Relaxed structures from a DFT study of the etch step *TiCl + *O + HF(g) + H2O(g) → *TiCl-F + *O-H + H2O(g) (HF splitting its H-F bond over TiCl and O, with H2O as the proton's relay) on chlorinated rutile TiO2(110), with 2.6 terminal Cl and 2.6 bridging Cl per nm²

They can include metastable forms and reference structures, such as a clean host or a free molecule. Learned potentials proposed many of the starting structures, and made any amorphous part.

A slab (Cl6FH15O76Ti36), relaxed in r2SCAN+rVV10 with the first 54 atoms held:
134
Lattice="10.9719 0 0 3.3121 10.4601 0 0 0 25" pbc="T T F"
H 0.694 0.504 6
H 3.074 2.247 6
H 5.455 3.991 6
H 7.835 5.734 6
H 10.216 7.477 6
H 12.597 9.221 6
H 6.2 1.511 6.433
O 2.484 1.582 6.391
O 4.865 3.325 6.391
H 8.581 3.255 6.433
H 10.962 4.998 6.433
O 7.245 5.068 6.391
H 2.371 6.741 6.433
O 9.626 6.812 6.391
H 4.751 8.485 6.433
O 12.007 8.555 6.391
H 7.132 10.228 6.433
O 3.415 10.299 6.391
O 6.676 0.872 7.001
O 9.057 2.615 7.001
O 11.438 4.358 7.001
O 2.846 6.102 7.001
O 5.227 7.845 7.001
O 7.608 9.588 7.001
Ti 0 0 8.27
Ti 5.486 0 8.27
O 9.032 0.152 8.27
O 4.321 1.591 8.27
Ti 2.381 1.743 8.27
Ti 7.867 1.743 8.27
O 11.413 1.895 8.27
O 6.701 3.335 8.27
Ti 4.761 3.487 8.27
Ti 10.247 3.487 8.27
O 2.821 3.639 8.27
O 9.082 5.078 8.27
Ti 1.656 5.23 8.27
Ti 7.142 5.23 8.27
O 5.202 5.382 8.27
O 11.463 6.821 8.27
Ti 4.037 6.973 8.27
Ti 9.523 6.973 8.27
O 7.583 7.125 8.27
O 2.871 8.565 8.27
Ti 6.417 8.717 8.27
Ti 11.903 8.717 8.27
O 9.963 8.869 8.27
O 5.252 10.308 8.27
O 6.676 0.872 9.538
O 9.057 2.615 9.538
O 11.438 4.358 9.538
O 2.846 6.102 9.538
O 5.227 7.845 9.538
O 7.608 9.588 9.538
O 2.424 1.747 10.289
O 4.783 3.469 10.307
O 7.157 5.211 10.28
O 9.547 6.967 10.292
O 11.907 8.699 10.283
O 3.332 10.45 10.273
Ti 8.334 6.081 11.446
Ti 13.1 9.564 11.442
O 8.629 0.713 11.526
Ti 1.285 0.905 11.466
O 10.999 2.45 11.523
O 2.42 4.202 11.528
Ti 5.92 4.314 11.516
O 9.508 4.491 11.54
O 4.804 5.946 11.529
O 11.893 6.245 11.534
O 7.187 7.688 11.528
O 3.303 7.991 11.533
O 9.563 9.433 11.541
Ti 7.624 9.568 11.529
O 5.686 9.73 11.533
Ti 6.683 0.866 11.562
O 4.767 1.012 11.564
Ti 9.085 2.603 11.554
O 7.137 2.749 11.554
Ti 11.458 4.353 11.576
Ti 2.871 6.084 11.555
Ti 5.236 7.837 11.648
Ti 10.752 7.838 11.579
Ti 3.586 2.61 11.686
O 2.38 1.72 12.82
O 7.177 5.223 12.806
O 9.534 6.963 12.815
O 11.926 8.721 12.819
O 3.311 10.458 12.767
O 4.783 3.496 12.854
O 11.473 4.342 13.485
O 2.87 6.088 13.488
O 5.244 7.832 13.538
O 7.603 9.579 13.499
O 6.715 0.866 13.569
O 9.067 2.593 13.563
Ti 3.323 10.457 14.536
Ti 7.863 1.769 14.674
Ti 7.132 5.255 14.67
Ti 9.559 6.936 14.675
O 11.407 1.862 14.808
O 6.726 3.318 14.817
O 2.84 3.588 14.841
Ti 10.409 3.578 14.83
O 9.11 5.08 14.812
O 5.25 5.387 14.807
O 11.469 6.827 14.771
Ti 3.94 6.898 14.804
O 7.609 7.116 14.791
O 2.901 8.589 14.811
Ti 6.475 8.737 14.811
Ti 11.919 8.732 14.824
O 9.986 8.86 14.802
O 5.219 10.273 14.798
O 9.07 0.152 14.861
O 4.33 1.59 14.851
Ti 4.753 3.463 14.933
Ti 1.697 5.232 14.945
Ti 8.711 10.366 14.876
Ti 2.368 1.708 15.021
O 11.472 4.375 16.018
O 2.868 6.098 16.006
O 7.597 9.554 15.995
Cl 6.653 0.831 16.633
Cl 9.143 2.625 16.659
Cl 5.226 7.845 16.654
O 7.274 5.228 16.804
F 9.639 7.006 16.798
H 8.017 4.677 17.1
H 10.439 7.546 17.081
Cl 2.226 1.575 17.226
Cl 4.776 3.641 17.22
H 6.465 4.814 17.186
Cl 11.924 8.551 17.201

A slab (Cl6FH15O76Ti36), relaxed in r2SCAN+rVV10 with the first 54 atoms held:
134
Lattice="10.9719 0 0 3.3121 10.4601 0 0 0 25" pbc="T T F"
H 0.694 0.504 6
H 3.074 2.247 6
H 5.455 3.991 6
H 7.835 5.734 6
H 10.216 7.477 6
H 12.597 9.221 6
H 6.2 1.511 6.433
O 2.484 1.582 6.391
O 4.865 3.325 6.391
H 8.581 3.255 6.433
H 10.962 4.998 6.433
O 7.245 5.068 6.391
H 2.371 6.741 6.433
O 9.626 6.812 6.391
H 4.751 8.485 6.433
O 12.007 8.555 6.391
H 7.132 10.228 6.433
O 3.415 10.299 6.391
O 6.676 0.872 7.001
O 9.057 2.615 7.001
O 11.438 4.358 7.001
O 2.846 6.102 7.001
O 5.227 7.845 7.001
O 7.608 9.588 7.001
Ti 0 0 8.27
Ti 5.486 0 8.27
O 9.032 0.152 8.27
O 4.321 1.591 8.27
Ti 2.381 1.743 8.27
Ti 7.867 1.743 8.27
O 11.413 1.895 8.27
O 6.701 3.335 8.27
Ti 4.761 3.487 8.27
Ti 10.247 3.487 8.27
O 2.821 3.639 8.27
O 9.082 5.078 8.27
Ti 1.656 5.23 8.27
Ti 7.142 5.23 8.27
O 5.202 5.382 8.27
O 11.463 6.821 8.27
Ti 4.037 6.973 8.27
Ti 9.523 6.973 8.27
O 7.583 7.125 8.27
O 2.871 8.565 8.27
Ti 6.417 8.717 8.27
Ti 11.903 8.717 8.27
O 9.963 8.869 8.27
O 5.252 10.308 8.27
O 6.676 0.872 9.538
O 9.057 2.615 9.538
O 11.438 4.358 9.538
O 2.846 6.102 9.538
O 5.227 7.845 9.538
O 7.608 9.588 9.538
O 2.423 1.748 10.292
O 4.777 3.466 10.301
O 7.158 5.212 10.273
O 9.547 6.967 10.283
O 11.906 8.705 10.284
O 3.333 10.453 10.273
Ti 1.272 0.894 11.447
Ti 8.357 6.098 11.4
O 8.628 0.717 11.528
O 10.998 2.452 11.529
O 2.418 4.203 11.532
Ti 5.902 4.306 11.495
O 9.508 4.493 11.545
O 4.802 5.946 11.531
O 11.891 6.242 11.534
O 7.187 7.688 11.531
O 3.305 7.989 11.531
O 9.56 9.437 11.542
Ti 7.63 9.57 11.527
Ti 13.083 9.556 11.47
O 5.688 9.73 11.535
Ti 6.681 0.873 11.56
O 4.765 1.01 11.567
Ti 9.087 2.604 11.552
O 7.135 2.75 11.551
Ti 11.46 4.359 11.572
Ti 2.866 6.09 11.554
Ti 5.238 7.838 11.64
Ti 10.787 7.872 11.63
Ti 3.57 2.603 11.712
O 0.001 0 12.769
O 2.377 1.721 12.829
O 7.174 5.219 12.782
O 9.533 6.971 12.823
O 11.93 8.723 12.811
O 4.787 3.495 12.853
O 11.48 4.353 13.492
O 2.855 6.088 13.494
O 5.234 7.839 13.537
O 7.613 9.576 13.507
O 6.713 0.861 13.577
O 9.065 2.585 13.567
Ti 3.315 10.451 14.536
Ti 7.153 5.235 14.586
Ti 7.873 1.741 14.673
Ti 9.561 6.977 14.667
O 11.403 1.86 14.817
O 6.739 3.326 14.838
Ti 10.403 3.591 14.815
O 9.109 5.077 14.788
O 5.255 5.387 14.792
O 11.454 6.834 14.849
Ti 3.942 6.887 14.792
O 7.586 7.102 14.781
O 2.899 8.586 14.822
Ti 6.471 8.737 14.793
O 5.216 10.272 14.809
O 9.068 0.155 14.879
O 4.334 1.595 14.867
O 2.849 3.593 14.856
O 9.99 8.855 14.863
Ti 8.697 10.378 14.9
Ti 2.359 1.715 15.029
Ti 4.769 3.478 14.959
Ti 1.698 5.225 14.965
Ti 11.935 8.714 15.07
O 11.466 4.364 16.022
O 2.876 6.097 16.011
O 7.584 9.549 16
Cl 6.649 0.838 16.65
Cl 9.132 2.641 16.678
Cl 5.242 7.818 16.663
F 9.298 6.891 16.826
O 7.434 5.226 16.885
H 7.877 4.361 17.042
H 8.521 6.326 17.005
Cl 2.242 1.59 17.235
Cl 4.823 3.701 17.236
H 6.556 5.155 17.313
Cl 12.048 8.652 17.275

A slab (Cl6FH15O76Ti36), relaxed in r2SCAN+rVV10 with the first 54 atoms held:
134
Lattice="10.9719 0 0 3.3121 10.4601 0 0 0 25" pbc="T T F"
H 0.694 0.504 6
H 3.074 2.247 6
H 5.455 3.991 6
H 7.835 5.734 6
H 10.216 7.477 6
H 12.597 9.221 6
H 6.2 1.511 6.433
O 2.484 1.582 6.391
O 4.865 3.325 6.391
H 8.581 3.255 6.433
H 10.962 4.998 6.433
O 7.245 5.068 6.391
H 2.371 6.741 6.433
O 9.626 6.812 6.391
H 4.751 8.485 6.433
O 12.007 8.555 6.391
H 7.132 10.228 6.433
O 3.415 10.299 6.391
O 6.676 0.872 7.001
O 9.057 2.615 7.001
O 11.438 4.358 7.001
O 2.846 6.102 7.001
O 5.227 7.845 7.001
O 7.608 9.588 7.001
Ti 0 0 8.27
Ti 5.486 0 8.27
O 9.032 0.152 8.27
O 4.321 1.591 8.27
Ti 2.381 1.743 8.27
Ti 7.867 1.743 8.27
O 11.413 1.895 8.27
O 6.701 3.335 8.27
Ti 4.761 3.487 8.27
Ti 10.247 3.487 8.27
O 2.821 3.639 8.27
O 9.082 5.078 8.27
Ti 1.656 5.23 8.27
Ti 7.142 5.23 8.27
O 5.202 5.382 8.27
O 11.463 6.821 8.27
Ti 4.037 6.973 8.27
Ti 9.523 6.973 8.27
O 7.583 7.125 8.27
O 2.871 8.565 8.27
Ti 6.417 8.717 8.27
Ti 11.903 8.717 8.27
O 9.963 8.869 8.27
O 5.252 10.308 8.27
O 6.676 0.872 9.538
O 9.057 2.615 9.538
O 11.438 4.358 9.538
O 2.846 6.102 9.538
O 5.227 7.845 9.538
O 7.608 9.588 9.538
O 2.429 1.739 10.286
O 4.789 3.465 10.304
O 7.164 5.2 10.277
O 9.546 6.958 10.287
O 11.914 8.692 10.278
O 3.34 10.446 10.269
Ti 1.282 0.888 11.449
Ti 8.357 6.079 11.427
O 8.631 0.715 11.518
O 11 2.445 11.511
Ti 9.094 2.587 11.533
O 2.425 4.199 11.514
Ti 5.923 4.312 11.514
O 4.8 5.941 11.517
Ti 2.873 6.078 11.541
O 11.893 6.234 11.545
O 7.189 7.686 11.515
O 3.313 7.987 11.543
O 9.565 9.433 11.533
Ti 13.089 9.546 11.463
Ti 7.637 9.555 11.522
O 5.693 9.722 11.545
Ti 6.681 0.869 11.573
O 4.77 1.004 11.573
O 7.14 2.746 11.569
Ti 11.464 4.35 11.569
O 9.513 4.487 11.558
Ti 5.245 7.83 11.635
Ti 10.781 7.857 11.619
Ti 3.582 2.6 11.691
O 0.005 0.005 12.763
O 2.383 1.718 12.819
O 7.145 5.247 12.795
O 9.527 6.978 12.821
O 11.928 8.735 12.798
O 4.78 3.487 12.856
O 11.515 4.295 13.487
O 2.876 6.062 13.485
O 5.276 7.804 13.543
O 7.636 9.543 13.51
O 6.725 0.838 13.585
O 9.083 2.561 13.565
Ti 3.333 10.438 14.528
Ti 7.196 5.192 14.648
Ti 7.906 1.709 14.691
O 9.104 5.018 14.654
O 11.52 6.837 14.716
Ti 9.58 6.96 14.673
O 4.34 1.574 14.846
O 11.426 1.86 14.815
O 6.738 3.31 14.835
Ti 10.386 3.551 14.772
O 5.237 5.359 14.782
Ti 3.979 6.853 14.774
O 2.932 8.573 14.785
Ti 6.496 8.726 14.795
O 5.232 10.251 14.788
O 9.084 0.136 14.856
Ti 4.775 3.469 14.931
O 2.826 3.576 14.882
Ti 1.723 5.222 14.934
O 7.651 7.09 14.876
O 9.992 8.812 14.893
Ti 8.716 10.368 14.902
Ti 2.381 1.69 15.021
Ti 11.972 8.677 15.015
O 11.343 4.534 16.031
O 2.875 6.087 15.994
O 7.589 9.555 16.005
Cl 9.157 2.622 16.617
H 10.524 5.562 16.582
Cl 6.673 0.815 16.65
F 9.899 6.37 16.7
Cl 5.231 7.83 16.667
O 7.235 5.256 16.79
H 7.068 6.146 17.131
Cl 2.235 1.54 17.228
Cl 4.797 3.602 17.223
H 6.527 4.683 17.167
Cl 12.095 8.616 17.227

A slab (Cl6FH15O76Ti36), relaxed in r2SCAN+rVV10 with the first 54 atoms held:
134
Lattice="10.9719 0 0 3.3121 10.4601 0 0 0 25" pbc="T T F"
H 0.694 0.504 6
H 3.074 2.247 6
H 5.455 3.991 6
H 7.835 5.734 6
H 10.216 7.477 6
H 12.597 9.221 6
H 6.2 1.511 6.433
O 2.484 1.582 6.391
O 4.865 3.325 6.391
H 8.581 3.255 6.433
H 10.962 4.998 6.433
O 7.245 5.068 6.391
H 2.371 6.741 6.433
O 9.626 6.812 6.391
H 4.751 8.485 6.433
O 12.007 8.555 6.391
H 7.132 10.228 6.433
O 3.415 10.299 6.391
O 6.676 0.872 7.001
O 9.057 2.615 7.001
O 11.438 4.358 7.001
O 2.846 6.102 7.001
O 5.227 7.845 7.001
O 7.608 9.588 7.001
Ti 0 0 8.27
Ti 5.486 0 8.27
O 9.032 0.152 8.27
O 4.321 1.591 8.27
Ti 2.381 1.743 8.27
Ti 7.867 1.743 8.27
O 11.413 1.895 8.27
O 6.701 3.335 8.27
Ti 4.761 3.487 8.27
Ti 10.247 3.487 8.27
O 2.821 3.639 8.27
O 9.082 5.078 8.27
Ti 1.656 5.23 8.27
Ti 7.142 5.23 8.27
O 5.202 5.382 8.27
O 11.463 6.821 8.27
Ti 4.037 6.973 8.27
Ti 9.523 6.973 8.27
O 7.583 7.125 8.27
O 2.871 8.565 8.27
Ti 6.417 8.717 8.27
Ti 11.903 8.717 8.27
O 9.963 8.869 8.27
O 5.252 10.308 8.27
O 6.676 0.872 9.538
O 9.057 2.615 9.538
O 11.438 4.358 9.538
O 2.846 6.102 9.538
O 5.227 7.845 9.538
O 7.608 9.588 9.538
O 2.425 1.746 10.292
O 4.778 3.466 10.301
O 7.159 5.212 10.272
O 9.547 6.968 10.283
O 11.909 8.702 10.284
O 3.335 10.452 10.273
Ti 1.27 0.899 11.446
Ti 8.359 6.099 11.4
O 8.629 0.716 11.528
O 10.999 2.451 11.527
Ti 9.083 2.595 11.546
O 2.42 4.201 11.533
Ti 5.907 4.301 11.495
O 9.507 4.493 11.546
O 4.801 5.944 11.528
Ti 2.865 6.072 11.545
O 11.892 6.241 11.535
O 7.188 7.688 11.529
O 3.306 7.989 11.532
O 9.562 9.436 11.543
Ti 7.623 9.565 11.518
Ti 13.09 9.552 11.471
O 5.69 9.729 11.537
Ti 6.678 0.864 11.575
O 4.766 1.01 11.567
O 7.137 2.75 11.554
Ti 11.448 4.359 11.588
Ti 5.23 7.834 11.637
Ti 10.791 7.87 11.629
Ti 3.575 2.6 11.714
O 0.003 0 12.769
O 2.379 1.719 12.829
O 7.169 5.225 12.783
O 9.534 6.97 12.822
O 11.933 8.721 12.811
O 4.791 3.492 12.853
O 11.475 4.348 13.497
O 2.852 6.083 13.49
O 5.235 7.835 13.538
O 7.621 9.579 13.504
O 6.714 0.863 13.583
O 9.068 2.581 13.564
Ti 3.323 10.449 14.537
Ti 7.168 5.219 14.584
Ti 7.893 1.742 14.681
Ti 9.569 6.975 14.666
O 11.408 1.858 14.819
O 6.744 3.336 14.843
Ti 10.399 3.579 14.84
O 9.1 5.072 14.781
O 5.248 5.387 14.791
O 11.461 6.832 14.839
Ti 3.94 6.875 14.774
O 7.592 7.11 14.787
O 2.906 8.584 14.822
Ti 6.493 8.739 14.764
O 5.219 10.267 14.807
O 9.069 0.15 14.877
O 4.337 1.592 14.866
O 2.852 3.59 14.865
O 9.991 8.848 14.87
Ti 8.708 10.387 14.913
Ti 2.369 1.708 15.03
Ti 4.771 3.485 14.964
Ti 1.696 5.221 14.966
Ti 11.942 8.711 15.067
O 11.466 4.364 16.031
O 2.877 6.095 16.006
O 7.583 9.549 15.995
Cl 6.653 0.827 16.659
Cl 9.11 2.652 16.653
Cl 5.232 7.834 16.685
F 9.384 6.788 16.823
O 7.253 5.493 16.891
H 6.541 6.156 17.046
H 8.61 6.217 17.004
Cl 2.245 1.58 17.236
Cl 4.857 3.645 17.238
H 6.951 4.678 17.336
Cl 12.053 8.645 17.273

A slab (Cl6FH13O75Ti36), relaxed in r2SCAN+rVV10 with the first 54 atoms held:
131
Lattice="10.9719 0 0 3.3121 10.4601 0 0 0 25" pbc="T T F"
H 0.694 0.504 6
H 3.074 2.247 6
H 5.455 3.991 6
H 7.835 5.734 6
H 10.216 7.477 6
H 12.597 9.221 6
H 6.2 1.511 6.433
O 2.484 1.582 6.391
O 4.865 3.325 6.391
H 8.581 3.255 6.433
H 10.962 4.998 6.433
O 7.245 5.068 6.391
H 2.371 6.741 6.433
O 9.626 6.812 6.391
H 4.751 8.485 6.433
O 12.007 8.555 6.391
H 7.132 10.228 6.433
O 3.415 10.299 6.391
O 6.676 0.872 7.001
O 9.057 2.615 7.001
O 11.438 4.358 7.001
O 2.846 6.102 7.001
O 5.227 7.845 7.001
O 7.608 9.588 7.001
Ti 0 0 8.27
Ti 5.486 0 8.27
O 9.032 0.152 8.27
O 4.321 1.591 8.27
Ti 2.381 1.743 8.27
Ti 7.867 1.743 8.27
O 11.413 1.895 8.27
O 6.701 3.335 8.27
Ti 4.761 3.487 8.27
Ti 10.247 3.487 8.27
O 2.821 3.639 8.27
O 9.082 5.078 8.27
Ti 1.656 5.23 8.27
Ti 7.142 5.23 8.27
O 5.202 5.382 8.27
O 11.463 6.821 8.27
Ti 4.037 6.973 8.27
Ti 9.523 6.973 8.27
O 7.583 7.125 8.27
O 2.871 8.565 8.27
Ti 6.417 8.717 8.27
Ti 11.903 8.717 8.27
O 9.963 8.869 8.27
O 5.252 10.308 8.27
O 6.676 0.872 9.538
O 9.057 2.615 9.538
O 11.438 4.358 9.538
O 2.846 6.102 9.538
O 5.227 7.845 9.538
O 7.608 9.588 9.538
O 2.422 1.74 10.288
O 4.771 3.455 10.288
O 7.165 5.214 10.266
O 9.562 6.979 10.285
O 11.903 8.698 10.285
O 3.336 10.449 10.267
Ti 1.263 0.89 11.431
Ti 5.915 4.314 11.445
Ti 8.408 6.129 11.435
Ti 13.052 9.534 11.446
O 8.618 0.715 11.532
Ti 6.691 0.868 11.526
O 10.998 2.45 11.524
O 7.135 2.746 11.55
O 2.418 4.2 11.53
O 9.508 4.484 11.539
O 4.807 5.95 11.516
O 11.898 6.237 11.549
O 7.181 7.691 11.516
O 3.314 7.988 11.534
Ti 7.625 9.567 11.506
O 5.695 9.727 11.543
O 4.763 1.003 11.575
Ti 9.085 2.612 11.55
Ti 11.464 4.347 11.586
Ti 2.85 6.086 11.568
Ti 5.229 7.824 11.573
O 9.562 9.443 11.557
Ti 3.595 2.612 11.725
Ti 10.734 7.829 11.732
O 10.973 0.009 12.758
O 2.378 1.722 12.832
O 4.796 3.503 12.828
O 7.163 5.221 12.759
O 9.514 6.949 12.822
O 11.946 8.727 12.824
O 11.47 4.342 13.502
O 2.866 6.076 13.496
O 5.248 7.822 13.538
O 7.634 9.539 13.526
O 6.706 0.873 13.601
O 9.072 2.589 13.565
Ti 0.022 -0.001 14.517
Ti 7.161 5.222 14.519
Ti 7.928 1.761 14.712
Ti 6.419 8.686 14.7
O 5.241 10.254 14.75
O 9.074 0.157 14.845
O 4.353 1.586 14.823
O 11.423 1.858 14.829
O 6.755 3.34 14.831
O 9.069 5.049 14.824
O 5.259 5.388 14.797
O 11.471 6.832 14.819
Ti 3.948 6.856 14.818
O 7.573 7.09 14.822
O 2.918 8.583 14.798
O 9.982 8.865 14.825
Ti 8.826 10.366 14.768
Ti 2.424 1.715 14.939
O 2.853 3.587 14.869
Ti 10.417 3.557 14.854
Ti 4.797 3.479 15.015
Ti 1.683 5.228 14.959
Ti 9.542 6.92 14.993
Ti 11.976 8.695 15.015
O 11.467 4.367 16.037
O 2.872 6.09 16.02
O 7.577 9.589 16.056
Cl 6.617 0.809 16.628
Cl 9.106 2.62 16.649
Cl 5.25 7.862 16.635
F 9.482 6.933 16.748
H 7.184 10.106 16.78
Cl 2.35 1.443 17.193
Cl 4.881 3.668 17.221
Cl 12.064 8.682 17.224

A slab (Cl6FH15O76Ti36), relaxed in r2SCAN+rVV10 with the first 54 atoms held:
134
Lattice="10.9719 0 0 3.3121 10.4601 0 0 0 27.5" pbc="T T F"
H 0.694 0.504 6
H 3.074 2.247 6
H 5.455 3.991 6
H 7.835 5.734 6
H 10.216 7.477 6
H 12.597 9.221 6
H 6.2 1.511 6.433
O 2.484 1.582 6.391
O 4.865 3.325 6.391
H 8.581 3.255 6.433
H 10.962 4.998 6.433
O 7.245 5.068 6.391
H 2.371 6.741 6.433
O 9.626 6.812 6.391
H 4.751 8.485 6.433
O 12.007 8.555 6.391
H 7.132 10.228 6.433
O 3.415 10.299 6.391
O 6.676 0.872 7.001
O 9.057 2.615 7.001
O 11.438 4.358 7.001
O 2.846 6.102 7.001
O 5.227 7.845 7.001
O 7.608 9.588 7.001
Ti 0 0 8.27
Ti 5.486 0 8.27
O 9.032 0.152 8.27
O 4.321 1.591 8.27
Ti 2.381 1.743 8.27
Ti 7.867 1.743 8.27
O 11.413 1.895 8.27
O 6.701 3.335 8.27
Ti 4.761 3.487 8.27
Ti 10.247 3.487 8.27
O 2.821 3.639 8.27
O 9.082 5.078 8.27
Ti 1.656 5.23 8.27
Ti 7.142 5.23 8.27
O 5.202 5.382 8.27
O 11.463 6.821 8.27
Ti 4.037 6.973 8.27
Ti 9.523 6.973 8.27
O 7.583 7.125 8.27
O 2.871 8.565 8.27
Ti 6.417 8.717 8.27
Ti 11.903 8.717 8.27
O 9.963 8.869 8.27
O 5.252 10.308 8.27
O 6.676 0.872 9.538
O 9.057 2.615 9.538
O 11.438 4.358 9.538
O 2.846 6.102 9.538
O 5.227 7.845 9.538
O 7.608 9.588 9.538
O 2.423 1.748 10.289
O 4.783 3.47 10.306
O 7.156 5.212 10.28
O 9.545 6.968 10.291
O 11.905 8.701 10.284
O 3.33 10.451 10.273
Ti 8.331 6.081 11.444
Ti 13.099 9.566 11.442
O 8.629 0.714 11.526
Ti 1.285 0.905 11.467
O 10.998 2.45 11.523
O 2.419 4.202 11.528
Ti 5.916 4.315 11.519
O 9.508 4.491 11.541
O 4.803 5.948 11.53
O 11.892 6.245 11.533
O 7.186 7.689 11.529
O 3.302 7.991 11.532
O 9.562 9.434 11.54
Ti 7.623 9.571 11.53
O 5.685 9.73 11.532
Ti 6.684 0.866 11.563
O 4.766 1.012 11.564
Ti 9.082 2.606 11.553
O 7.136 2.75 11.554
Ti 11.458 4.352 11.576
Ti 2.868 6.087 11.555
Ti 5.236 7.836 11.649
Ti 10.751 7.839 11.579
Ti 3.583 2.61 11.686
O 2.379 1.721 12.819
O 7.175 5.223 12.806
O 9.534 6.963 12.815
O 11.925 8.722 12.819
O 3.311 10.459 12.767
O 4.782 3.497 12.853
O 11.472 4.342 13.486
O 2.869 6.087 13.488
O 5.244 7.833 13.539
O 7.602 9.58 13.5
O 6.714 0.867 13.569
O 9.066 2.594 13.564
Ti 3.321 10.455 14.537
Ti 7.86 1.771 14.674
Ti 7.128 5.258 14.67
Ti 9.557 6.936 14.674
O 11.406 1.861 14.809
O 6.724 3.318 14.818
O 2.839 3.588 14.843
Ti 10.405 3.58 14.83
O 9.109 5.081 14.812
O 5.248 5.388 14.807
O 11.468 6.828 14.77
Ti 3.936 6.898 14.804
O 7.608 7.117 14.79
O 2.9 8.59 14.812
Ti 6.471 8.738 14.812
Ti 11.915 8.734 14.823
O 9.985 8.861 14.802
O 5.219 10.274 14.799
O 9.068 0.152 14.861
O 4.327 1.59 14.852
Ti 4.751 3.461 14.936
Ti 1.692 5.234 14.945
Ti 8.707 10.367 14.877
Ti 2.362 1.711 15.026
O 11.469 4.375 16.019
O 2.866 6.097 16.006
O 7.595 9.554 15.996
Cl 6.651 0.832 16.633
Cl 9.142 2.625 16.659
Cl 5.225 7.844 16.655
O 7.272 5.23 16.805
F 9.639 7.006 16.796
H 8.022 4.691 17.101
H 10.44 7.546 17.079
Cl 2.226 1.575 17.23
Cl 4.774 3.643 17.221
H 6.468 4.809 17.188
Cl 11.922 8.55 17.202

A slab (Cl6FH15O76Ti36), relaxed in r2SCAN+rVV10 with the first 54 atoms held:
134
Lattice="10.9719 0 0 3.3121 10.4601 0 0 0 27.5" pbc="T T F"
H 0.694 0.504 6
H 3.074 2.247 6
H 5.455 3.991 6
H 7.835 5.734 6
H 10.216 7.477 6
H 12.597 9.221 6
H 6.2 1.511 6.433
O 2.484 1.582 6.391
O 4.865 3.325 6.391
H 8.581 3.255 6.433
H 10.962 4.998 6.433
O 7.245 5.068 6.391
H 2.371 6.741 6.433
O 9.626 6.812 6.391
H 4.751 8.485 6.433
O 12.007 8.555 6.391
H 7.132 10.228 6.433
O 3.415 10.299 6.391
O 6.676 0.872 7.001
O 9.057 2.615 7.001
O 11.438 4.358 7.001
O 2.846 6.102 7.001
O 5.227 7.845 7.001
O 7.608 9.588 7.001
Ti 0 0 8.27
Ti 5.486 0 8.27
O 9.032 0.152 8.27
O 4.321 1.591 8.27
Ti 2.381 1.743 8.27
Ti 7.867 1.743 8.27
O 11.413 1.895 8.27
O 6.701 3.335 8.27
Ti 4.761 3.487 8.27
Ti 10.247 3.487 8.27
O 2.821 3.639 8.27
O 9.082 5.078 8.27
Ti 1.656 5.23 8.27
Ti 7.142 5.23 8.27
O 5.202 5.382 8.27
O 11.463 6.821 8.27
Ti 4.037 6.973 8.27
Ti 9.523 6.973 8.27
O 7.583 7.125 8.27
O 2.871 8.565 8.27
Ti 6.417 8.717 8.27
Ti 11.903 8.717 8.27
O 9.963 8.869 8.27
O 5.252 10.308 8.27
O 6.676 0.872 9.538
O 9.057 2.615 9.538
O 11.438 4.358 9.538
O 2.846 6.102 9.538
O 5.227 7.845 9.538
O 7.608 9.588 9.538
O 2.423 1.748 10.292
O 4.777 3.466 10.301
O 7.157 5.213 10.273
O 9.546 6.968 10.283
O 11.907 8.703 10.284
O 3.333 10.453 10.273
Ti 1.272 0.894 11.447
Ti 8.357 6.098 11.4
O 8.628 0.717 11.529
O 10.998 2.452 11.528
O 2.418 4.202 11.531
Ti 5.902 4.306 11.496
O 9.508 4.493 11.545
O 4.802 5.946 11.529
O 11.891 6.242 11.533
O 7.187 7.688 11.53
O 3.305 7.989 11.53
O 9.56 9.437 11.542
Ti 7.63 9.57 11.527
Ti 13.084 9.556 11.469
O 5.688 9.729 11.534
Ti 6.681 0.873 11.56
O 4.765 1.011 11.568
Ti 9.087 2.604 11.552
O 7.135 2.75 11.553
Ti 11.46 4.359 11.572
Ti 2.867 6.089 11.555
Ti 5.238 7.838 11.64
Ti 10.787 7.871 11.63
Ti 3.571 2.603 11.711
O 0.001 0.001 12.769
O 2.377 1.72 12.829
O 7.174 5.218 12.782
O 9.532 6.972 12.823
O 11.93 8.722 12.811
O 4.789 3.492 12.853
O 11.48 4.353 13.492
O 2.855 6.088 13.494
O 5.234 7.838 13.537
O 7.614 9.576 13.507
O 6.713 0.862 13.577
O 9.065 2.584 13.567
Ti 3.315 10.451 14.536
Ti 7.154 5.235 14.585
Ti 7.873 1.741 14.673
Ti 9.562 6.978 14.667
O 11.403 1.86 14.819
O 6.739 3.325 14.837
Ti 10.403 3.591 14.815
O 9.109 5.077 14.788
O 5.255 5.387 14.792
O 11.454 6.834 14.847
Ti 3.942 6.886 14.792
O 7.585 7.102 14.781
O 2.9 8.586 14.821
Ti 6.471 8.738 14.793
O 5.216 10.272 14.811
O 9.068 0.154 14.879
O 4.334 1.595 14.867
O 2.849 3.593 14.858
O 9.99 8.855 14.862
Ti 8.697 10.378 14.9
Ti 2.359 1.715 15.029
Ti 4.769 3.478 14.959
Ti 1.698 5.225 14.965
Ti 11.936 8.714 15.069
O 11.466 4.364 16.022
O 2.876 6.097 16.011
O 7.583 9.55 16
Cl 6.649 0.838 16.65
Cl 9.132 2.64 16.678
Cl 5.242 7.818 16.663
F 9.298 6.891 16.825
O 7.434 5.226 16.885
H 7.876 4.36 17.042
H 8.522 6.325 17.005
Cl 2.241 1.589 17.236
Cl 4.822 3.701 17.236
H 6.556 5.155 17.313
Cl 12.048 8.652 17.275
